DFT (r2SCAN) gives rhombohedral intermetallic Ti3Ru4Ga [R-3m] a real part of the dielectric constant at a wavelength of 633 nm of 29 and an absorptive part ε2 of the complex permittivity for 633 nm light of 35.
DFT (r2SCAN) predicts that tetragonal calcium platinum aluminum phosphide (Ca2Pt7AlP3) [I-4m2] has a real part of the dielectric constant at a wavelength of 633 nm of 0.13 and an absorptive part ε2 of the complex permittivity for 633 nm light of 22.
DFT (r2SCAN) predicts that orthorhombic intermetallic Sr2CuAl [Amm2] has a real part of the dielectric constant at a wavelength of 633 nm of -6.4 and an absorptive part ε2 of the complex permittivity for 633 nm light of 7.2.
DFT (r2SCAN) predicts that L12 Pt3Ga [Pm-3m] has a real part of the dielectric constant at a wavelength of 633 nm of 16 and an absorptive part ε2 of the complex permittivity for 633 nm light of 46.
DFT (r2SCAN) predicts that orthorhombic intermetallic Y6InGa2 [Immm] has a real part of the dielectric constant at a wavelength of 633 nm of -2.6 and an absorptive part ε2 of the complex permittivity for 633 nm light of 16.
DFT (r2SCAN) gives tetragonal intermetallic Zn2InGa2 [I4/mmm] a real part of the dielectric constant at a wavelength of 633 nm of -45 and an absorptive part ε2 of the complex permittivity for 633 nm light of 35.
DFT (r2SCAN) gives monoclinic calcium platinum gallium germanide (Ca2Pt2GaGe3) [Cm] a real part of the dielectric constant at a wavelength of 633 nm of 1.4 and an absorptive part ε2 of the complex permittivity for 633 nm light of 14.
DFT (r2SCAN) gives orthorhombic strontium palladium phosphide (Sr3Pd4P4) [Pmmm] a real part of the dielectric constant at a wavelength of 633 nm of 0.57 and an absorptive part ε2 of the complex permittivity for 633 nm light of 9.8.
DFT (r2SCAN) predicts that orthorhombic strontium palladium arsenide (Sr3Pd4As4) [Immm] has a real part of the dielectric constant at a wavelength of 633 nm of 0.45 and an absorptive part ε2 of the complex permittivity for 633 nm light of 8.8.
DFT (r2SCAN) gives ZrVW [Imma] a real part of the dielectric constant at a wavelength of 633 nm of 4.8 and an absorptive part ε2 of the complex permittivity for 633 nm light of 37.
r²SCAN+rVV10 gives orthorhombic yttrium aluminum antimonide (Y2AlSb) [Amm2] a real part of the dielectric constant at a wavelength of 633 nm of 5.7 and an absorptive part ε2 of the complex permittivity for 633 nm light of 11.
DFT (r2SCAN) predicts that hexagonal intermetallic DyAuIn [P-62m] has a real part of the dielectric constant at a wavelength of 633 nm of 1.8 and an absorptive part ε2 of the complex permittivity for 633 nm light of 21.
DFT (r2SCAN) predicts that MgNi2Ir [Cmmm] has a real part of the dielectric constant at a wavelength of 633 nm of -10 and an absorptive part ε2 of the complex permittivity for 633 nm light of 19.
r²SCAN+rVV10 gives rhombohedral Y8IrGe3Te4 [R-3m] a real part of the dielectric constant at a wavelength of 633 nm of 6.7 and an absorptive part ε2 of the complex permittivity for 633 nm light of 10.
r²SCAN+rVV10 gives rhombohedral antimony a real part of the dielectric constant at a wavelength of 633 nm of -8.1 and an absorptive part ε2 of the complex permittivity for 633 nm light of 47.
DFT (r2SCAN) predicts that Ba2SrZn6 [P6/mmm] has a real part of the dielectric constant at a wavelength of 633 nm of -10 and an absorptive part ε2 of the complex permittivity for 633 nm light of 8.2.
DFT (r2SCAN) predicts that Ta2Nb3 [C2/m] has a real part of the dielectric constant at a wavelength of 633 nm of -2.7 and an absorptive part ε2 of the complex permittivity for 633 nm light of 12.
DFT (r2SCAN) gives V2N [Pbcn] a real part of the dielectric constant at a wavelength of 633 nm of 1.7 and an absorptive part ε2 of the complex permittivity for 633 nm light of 29.
DFT (r2SCAN) gives rhombohedral intermetallic Ag2GaAl4 [R-3m] a real part of the dielectric constant at a wavelength of 633 nm of -28 and an absorptive part ε2 of the complex permittivity for 633 nm light of 25.
DFT (r2SCAN) gives orthorhombic intermetallic Y6Pd5Zn [Cmmm] a real part of the dielectric constant at a wavelength of 633 nm of -4.5 and an absorptive part ε2 of the complex permittivity for 633 nm light of 8.4.
DFT (r2SCAN) predicts that tetragonal intermetallic SrPdCuSn2 [I-4m2] has a real part of the dielectric constant at a wavelength of 633 nm of -2.4 and an absorptive part ε2 of the complex permittivity for 633 nm light of 7.4.
DFT (r2SCAN) gives Y6AuSe5 [C2/m] a real part of the dielectric constant at a wavelength of 633 nm of -3.0 and an absorptive part ε2 of the complex permittivity for 633 nm light of 9.3.
DFT (r2SCAN) predicts that cubic intermetallic FeBe4Al [F-43m] has a real part of the dielectric constant at a wavelength of 633 nm of 15 and an absorptive part ε2 of the complex permittivity for 633 nm light of 23.
DFT (r2SCAN) gives tetragonal intermetallic Ti4IrZn [P4/mmm] a real part of the dielectric constant at a wavelength of 633 nm of 3.2 and an absorptive part ε2 of the complex permittivity for 633 nm light of 32.
DFT (r2SCAN) gives monoclinic scandium tantalum carbide (Sc2TaC3) [C2/m] a real part of the dielectric constant at a wavelength of 633 nm of -1.4 and an absorptive part ε2 of the complex permittivity for 633 nm light of 12.
DFT (r2SCAN) predicts that ErRu2Ge2 [I4/mmm] has a real part of the dielectric constant at a wavelength of 633 nm of 5.5 and an absorptive part ε2 of the complex permittivity for 633 nm light of 16.
DFT (r2SCAN) predicts that tetragonal intermetallic YScAu4 [P4/mmm] has a real part of the dielectric constant at a wavelength of 633 nm of 2.3 and an absorptive part ε2 of the complex permittivity for 633 nm light of 25.
DFT (r2SCAN) predicts that hexagonal Sc2CS [P63/mmc] has a real part of the dielectric constant at a wavelength of 633 nm of 13 and an absorptive part ε2 of the complex permittivity for 633 nm light of 8.6.
DFT (r2SCAN) predicts that trigonal palladium platinum germanide (PdPtGe2) [P-3m1] has a real part of the dielectric constant at a wavelength of 633 nm of -10 and an absorptive part ε2 of the complex permittivity for 633 nm light of 18.
DFT (r2SCAN) predicts that tetragonal palladium selenide (Pd8Se) [I4/mmm] has a real part of the dielectric constant at a wavelength of 633 nm of -17 and an absorptive part ε2 of the complex permittivity for 633 nm light of 19.
DFT (r2SCAN) gives rhombohedral intermetallic La2Ag12Al5 [R-3m] a real part of the dielectric constant at a wavelength of 633 nm of -9.4 and an absorptive part ε2 of the complex permittivity for 633 nm light of 15.
DFT (r2SCAN) predicts that Sc3Pd5 [Cmmm] has a real part of the dielectric constant at a wavelength of 633 nm of 2.5 and an absorptive part ε2 of the complex permittivity for 633 nm light of 17.